DFT results

Crystal, Symmetry, Theory, Magnetic moment per atom [μB/atom]
NaGaV₂Cl₆, P312, r²SCAN+U, 0.00